DFT results

When a-Sc₂₀Al₈₀ (quenched from the melt) is calculated with GGA-PBEsol (remark: a learned potential made the glass), the typical dNN(Sc–Sc) is 3.34 Å, the Sc-to-closest-Al separation (typ.) is 2.84 Å and the typical dNN(Al–Al) is 2.64 Å. When NO* on Si-terminated CoSi₂(111) is calculated with rev-vdW-DF2, the shortest N–Si bond length between adsorbate and surface is 1.84 Å, the shortest N–Co bond length between adsorbate and surface is 1.84 Å, the shortest O–Si bond length between adsorbate and surface is 1.81 Å and the d(N–O) in the adsorbate is 1.38 Å. We ran PBEsol at r²SCAN's lattice on a defect pair of a Si-for-Hf substitution and the O self-interstitial (Si_{Hf}–Oᵢ) in HZO (HfZrO₄) (Pc, monoclinic) (polar orthorhombic phase, Hf and Zr in alternate (001) planes, charge 0, C1 symmetry, local vibrational mode: the only one, mainly a stretch of O-O) (remark: its lab check passed, but had no case like this; the structure may be metastable in r2SCAN) and found that its harmonic vibrational frequency is 993 cm^-1. We ran r²SCAN with half a core hole on an O atom (neighbours Ga at 1.84 Å (which has 4 O), Ga at 1.89 Å (4 O), Ga at 2.01 Å (6 O)) in amorphous Ga₂O₃ (pristine, quenched model 3, 1 eV broadening, energies calibrated against the measured ZnO peak) (remark: not checked against measurements; a learned potential made the glass) and found that its O K-edge absorption cross section at the 1st of 4 peaks is 0.94 Mb, its O K-edge XAS peak cross-section (peak 2 of 4) is 1.08 Mb, its maximum cross-section of the 3rd of 4 peaks in the O K-edge absorption spectrum is 1.10 Mb and its O K-edge absorption cross section at the 4th of 4 peaks is 0.46 Mb. We ran rev-vdW-DF2//r²SCAN+rVV10 on the etch step (*C)3SiH + HCl(g) → (*C)3SiCl + H2(g) (HCl replacing H) on 4H-SiC(0001), with one H on each top Si atom (0.98 nm² cell) (remark: not checked against measurements; on the hexagonally stacked one of this polytype's two terraces) and found that its energy of adsorption before reaction (negative = favourable) is -0.12 eV, its overall reaction energy (isolated reactants to isolated products) is -0.96 eV, its reaction energy from separated reactants to adsorbed products is -1.00 eV and its desorption energy E_des of the volatile product is 0.04 eV. We ran B2GP-PLYP-D3(BJ)//ωB97X-D3(BJ) on the gas-phase dissociative electron attachment e⁻ + SbMe2(NHMe) → SbMe2⁻ + NHMe (remark: not checked against measurements) and found that its thermochemical threshold Eth(0 K) is 1.68 eV. We ran ωB97M-V/SMD//B3LYP-D4 on the wet-etch step in which aqueous OH⁻ and N(CH₃)₄⁺ together break the Si-Ge bond of the SiGe model SiH₂(GeH₃)-GeH₃ (associative reaction path, 1 M etchant as a preformed complex, 3 added explicit waters) (remark: this method missed its lab check; no saddle was found, so a constrained structure stands in for it) and found that its ΔG of TS2 vs. separated reactants (Si–Ge cleavage, 25 °C) is 20.6 kJ/mol. When the reaction AlCl3* → AlCl2* + Cl* on Al/Rh-terminated RhAl(110) is calculated with rev-vdW-DF2 (remark: this method puts whole depositions too far uphill), the reaction energy with each species adsorbed separately is -0.16 eV. When the Cr–vacancy pair moving on the Cu sublattice in fcc copper (path: the lowest for long-range travel) is calculated with RPBE (remark: a rival form or path lies close; the same calculation in PBEsol missed its lab check), the lowest eigenvalue of the saddle-point elastic dipole tensor relative to the orientation-averaged ground state (positive for lattice expansion) is -0.9 eV, the second-largest eigenvalue of the migration dipole tensor P_sad − ⟨Pgs⟩, ground state averaged over its orientations, positive sign for dilation is 0.0 eV and the largest eigenvalue of ΔPij = Pij(saddle) − ⟨Pij(ground state)⟩ averaged over orientations (positive for lattice expansion) is 5.2 eV. We ran rev-vdW-DF2 on the transition state for diffusion of N into the Al-terminated θ-CuAl2(001) surface (the most weakly bound atom of an adsorbed layer of 5.5 N atoms/nm² (4 per cell), with the others left on the surface, between its most stable site up to 2.15 Å deep and that 2.15 to 4.3 Å deep) and found that its largest shift in a host atom's position caused by all nitrogen atoms in the cell is 1.07 Å and its host-lattice strain energy per cell due to all N atoms is 1.96 eV. We ran r²SCAN on wurtzite GaN with Zn on 4.17% of the cation sites and O on 4.17% of the anion sites (stress-free, one quasi-random Ga46Zn2N46O2 cell, lowest unconstrained path found for polarization reversal in 48 formula units) (remark: not checked against measurements) and found that its ferroelectric switching barrier is 111.5 meV per formula unit. We ran CCSD(T)//PBE0-D3(BJ) on the gas-phase reaction MoCl4 + H2 → MoHCl3 + HCl (remark: not checked against measurements; oxidative addition wasn't searched) and found that its ΔH‡ (298 K), one step, relative to separated reactants is 129.5 kJ/mol.